DFT results

crystal & case & functional & remark & result \\
\hline
a parallel bilayer of WS2 in AbA AbA stacking & under a vertical pressure of 1 GPa, sites lettered from the bottom, anions in capitals & HSE06-D3(BJ) on r2SCAN+rVV10 geometries & not checked against measurements; sensitive to the layer spacing, which this method didn't relax & energy (enthalpy) relative to AbA BcB stacking 152.90 meV per unit cell \\
parallel bilayer of H-MoTe2 midway between AbA BcB and AbA CaC stacking & 2 GPa out-of-plane compression, bottom-to-top site notation, anions capitalized & LDA & not checked against measurements & energy (enthalpy) relative to AbA BcB stacking 48.33 meV per unit cell; interlayer spacing between the facing atomic planes 3.266 Å \\
WSe₂ bilayer in the fully eclipsed AA configuration (AbA AbA) & 0.5 GPa out-of-plane compression, bottom-to-top site notation, anions capitalized & rev-vdW-DF2 & not checked against measurements; sensitive to the choice of valence shells & energy (enthalpy) relative to AbA BcB stacking 90.81 meV per unit cell; interlayer spacing between the facing atomic planes 3.715 Å \\
midpoint geometry between the AbA-BcB and AbA-CaC stacking orders of R-type bilayer MoS₂ & 8 GPa out-of-plane compression, bottom-to-top site notation, anions capitalized & HSE06-D3(BJ) on r2SCAN+rVV10 geometries & not checked against measurements; sensitive to the layer spacing, which this method didn't relax & energy (enthalpy) relative to AbA BcB stacking 71.19 meV per unit cell \\
parallel bilayer of MoSe2 with its upper layer shifted 1/6 of the cell's long diagonal from AbA AbA stacking & under a vertical pressure of 8 GPa, sites lettered from the bottom, anions in capitals, AbA BcB is at 1/3 & r2SCAN+rVV10 & not checked against measurements & energy (enthalpy) relative to AbA BcB stacking 198.55 meV per unit cell; interlayer spacing between the facing atomic planes 3.023 Å; electrostatic potential step (vacuum above minus below) -27.4 mV \\